Computed values

compound; symmetry; system; functional; remark; result
RbFeO6I; No. 149; -; PBEsol; -; lowest zone-centre optic mode frequency (negative when imaginary) 68.56 cm-1
Na2MgSnSe4; No. 82; -; HSE06; -; calculated bandgap 2.67 eV
Sr2Ag4GaSn3; No. 21; Na atom occupying a Sr lattice site, 1 of 6 replaced; r2SCAN; -; substitution energy 1.78 eV
CaPd6Cu6; No. 12; neutral Pd-on-Cu antisite defect (site 2 of 2), supercell size: 26 atoms; HISS; doubtful: the average over energy may be far from the value at the Fermi level itself, and can even change the other way; average DOS within approximately ±0.4 eV of the Fermi level 0.199 states/eV per atom
Nb3MoRu2; No. 123; -; rMS-RPBEl; -; average DOS within approximately ±0.4 eV of the Fermi level 0.841 states/eV per atom
Ru2PtNiAl4; No. 123; -; vdW-DF3-opt1; -; average DOS within approximately ±0.2 eV of the Fermi level 0.271 states/eV per atom
Ba6Sr5CaMg4; No. 12; -; r2SCAN; -; "Sr–neighbour distance averaged over the 4 closest atoms 3.783 angstrom; Ca–neighbour distance averaged over the 4 closest atoms 4.248 angstrom"
Sn2PtSe6; No. 162; -; vdW-DF2; -; calculated lowest direct bandgap 1.044 eV
Ta4NbMo5; P4/mmm; (101) surface, 9.4 Å film; HSE06; -; electron work function 3.86 eV
ordered GeSe0.5Te0.5; -; Br atom occupying a Se lattice site in a sheet, with 25% bromine and +0.75% equibiaxial strain in the sheet plane; LDA; -; "calculated widest DOS gap near the Fermi level EF 0.435 eV; calculated HOMO-LUMO energy gap ΔEHL 0.000 eV"
Ir3RhAl4; I4/mmm; -; AM05; -; average DOS within approximately ±0.4 eV of the Fermi level 0.329 states/eV per atom
Ti3GeO8; No. 3; neutral Ge-on-Ti antisite defect (site 3 of 3), pure-element reservoirs, 24-atom supercell; MACE-MPA-0 (machine-learned potential); -; E_form 4.49 eV
Sr2Cu4ZnSi3; No. 115; neutral Si vacancy (5-fold site), pure-element reservoirs, 30-atom supercell; HSE06; doubtful: it includes the strain energy of another functional's geometry; E_form 1.15 eV
YAlO3; Pnma; (001) surface, 10.3 Å film; r2SCAN; -; ionisation energy 6.27 eV
Mg4ZnIn5; P4/mmm; (110) surface, 4.5 Å film; HSE06; doubtful: it includes the strain energy of another functional's geometry; surface energy σ 0.63 J m⁻²
TlZnCl3; No. 12; (001) slab, t_film = 4.9 Å; HSE06; -; calculated bandgap 5.39 eV
Al2O3 (aluminium oxide); No. 6; neutral Al vacancy (site 5 of 6), supercell size: 30 atoms; HSE06; -; "mean radial displacement of the defect's first coordination shell (positive outward) 0.188 angstrom; largest atomic shift in the host crystal 0.371 angstrom"
U2RhC2; I4/mmm; -; r2SCAN; -; magnetic moment per atom 0.54 μB/atom
BaSrRhGe; No. 160; -; PET-MAD-S 1.6 (machine-learned potential); -; "VRH shear modulus G 7.42 GPa; Hill-averaged Young's modulus 20.09 GPa; elastic tensor component C11 59.37 GPa; elastic tensor component C12 29.36 GPa; elastic tensor component C13 6.78 GPa; elastic tensor component C33 26.71 GPa"
Sc2In3Ga3N8; No. 156; -; RS-DDH; -; "calculated widest DOS gap near the Fermi level EF 1.672 eV; calculated HOMO-LUMO energy gap ΔEHL 1.672 eV"
DyAg2In; No. 225; -; rMS-RPBEl; -; magnetic moment per atom 1.20 μB/atom
Cd3Zn2S2Te3; R3m; (11-20) surface, 4.3 Å film; GAM; -; CBM depth below vacuum 3.36 eV
HfWTi2C4; No. 166; -; PBEsol; -; average DOS within approximately ±0.4 eV of the Fermi level 0.283 states/eV per atom
La2ScZrAs4; No. 10; neutral La vacancy (site 1 of 2), supercell size: 32 atoms; r2SCAN; -; "mean radial displacement of the defect's first coordination shell (positive outward) 0.004 angstrom; largest atomic shift in the host crystal 0.087 angstrom"
Hf3TaRu4; No. 123; neutral Ta vacancy, supercell size: 32 atoms; PBEsol; -; average DOS within approximately ±0.4 eV of the Fermi level 0.267 states/eV per atom
Hf3Zr3PdSb2; P31m; neutral Hf vacancy, 27-atom cell, from the pure elements; HSE06; doubtful: it includes the strain energy of another functional's geometry; E_form 2.65 eV
La2Sn2O7 (lanthanum stannate); No. 227; Na atom occupying a Sn lattice site, 1 of 8 replaced; HSE06; doubtful: it includes the strain energy of another functional's geometry; substitution energy 8.56 eV
Li2ZnGeO4 (lithium zinc orthogermanate); No. 31; neutral Ge-on-Zn antisite defect, supercell size: 32 atoms; r2SCAN; -; "mean radial displacement of the defect's first coordination shell (positive outward) 0.083 angstrom; largest atomic shift in the host crystal 0.293 angstrom"
Y3LuS4Te2; C2; -; PBEsol; doubtful: it relaxed to a cell whose proportions differ from the given one's by over 8%; E_f -1.87 eV per atom
Ti2Pd2InSb; Fdd2; neutral Ti-on-Pd antisite, 24-atom cell; r2SCAN+D3(BJ)-ATM; doubtful: the moment doesn't fit the electron count, so bands are partly filled on this k-mesh; "total spin magnetic moment of the cell 4.337 Bohr magnetons; maximum atom-resolved spin moment 1.300 Bohr magnetons"
Sr4Ta2PN5; No. 15; dopants far apart; HSE06; -; minimum P–P separation 6.965 angstrom
Y8PtGe3Te4; No. 166; neutral Te vacancy (site 2 of 2), supercell size: 32 atoms; r2SCAN; -; "mean radial displacement of the defect's first coordination shell (positive outward) -0.007 angstrom; largest atomic shift in the host crystal 0.039 angstrom"